Computed values

Formula  Space group  System  Method  Remark  Net moment [μB/atom]
RhCo$_{3}$  P6$_{3}$/mmc  -  PBEsol  -  1.4
Ti5Co4Cu  P4/mmm  -  PBEsol  -  0.3
Fe$_{5}$Al$_{4}$Si  P4/mmm  (101) facet, 5.5 Å thick  PBEsol  -  0.7
Sc$_{2}$MnFeCGe$_{2}$  Cm  (010) facet, 5.5 Å thick  HSE06  -  0.7
Ta$_{2}$MoCrN$_{4}$  P$\bar{6}$m2  (11$\bar{2}$0) facet, 5.7 Å thick  r2SCAN  -  0.4
MnCo5Ga4  P4/mmm  -  r²SCAN+rVV10  doubtful  0.5
EuHfS$_{3}$  Pnma  (100) facet, 14.1 Å thick  r2SCAN  -  1.4
Ni2Cu4Al  R3m  (11-20) surface, 6.4 Å film  PBEsol  -  0.1
YCrO3  Pnma  (001) surface, 10.4 Å film  PBEsol  not the ground state  0.6
D03 Mn$_{3}$Si  -  -  WC  doubtful  0.3
Y$_{2}$MnGa$_{3}$  P6$_{3}$/mmc  (10$\bar{1}$0) facet, 9.5 Å thick  HSE06  -  0.6
IrCo$_{2}$  C2/m  (100) facet, 8.9 Å thick  LDA  -  1.2
Ba$_{7}$Sr$_{4}$Ca  -  slab cut parallel to the (10$\bar{1}$0) plane, ca. 12 Å thick, in the ordered crystal's own setting, outermost Ba sites occupied by Eu  r2SCAN  -  1.4
Ti3Co5Al2  P4/mmm  (110) surface, 8.2 Å film  r2SCAN  doubtful  0.2
K2NaCrF6  Fm-3m  (110) surface, 5.8 Å film  HISS  -  0.3
Pd$_{7}$Ni$_{5}$  -  slab cut parallel to the (100) plane, approx. thickness 11 Å, Au instead of the outermost Ni  HSE06  doubtful: the cells may be in different spin or electronic states, so their differences needn't come from the stated change  0.6
V$_{2}$Pt$_{3}$S$_{3}$Se$_{7}$  Cm  isolated sheet, number of layers: 2  PBEsol  -  0.1
FeCuO  P4/nmm  -  HSE06  not the ground state  1.3
CeAu4Zn2  I4/mmm  (100) surface, 10.4 Å film  PBEsol  -  0.1
VCo$_{4}$Ga$_{3}$  I4/mmm  (100) facet, 6.0 Å thick  r2SCAN  doubtful  0.3
Nb$_{2}$Co$_{7}$  C2/m  -  HSE03  -  1.2
Rh$_{4}$CoAl$_{5}$  P4/mmm  (101) facet, 11.6 Å thick  r2SCAN  -  0.1
MnAl2Ge  -  (001) film, about 8 Å thick (on the ordered crystal's own axes), with Ga for the outermost Al  PBEsol  -  0.6
NaNiO$_{2}$  P2$_{1}$/c  (010) facet, 9.0 Å thick  PBEsol  -  0.2
D03 Fe$_{3}$Ge  -  (110) facet, 6.0 Å thick  r2SCAN  -  2.0
Ni$_{4}$Zn  I4/m  (100) facet, 8.3 Å thick  r2SCAN  -  0.5
Mn$_{2}$Au$_{3}$Al  P4mm  -  r2SCAN  -  1.4
UPdGa  P$\bar{6}$2m  (10$\bar{1}$0) facet, 17.6 Å thick  LDA  -  0.7
PtNi6Zn2  C2/m  -  HISS  -  0.5
SrCrMn₂F₈  Cmmm  (100) surface plane, d_slab = 10.5 Å  HISS  not the ground state  1.2
LaYFe2CGe2  Cm  (010) surface, 6.0 Å film  HSEsol  -  0.7
CsVMo$_{2}$O$_{8}$  -  slab cut parallel to the (10$\bar{1}$0) plane, approx. thickness 15 Å, W instead of the outermost Mo  r2SCAN  -  0.2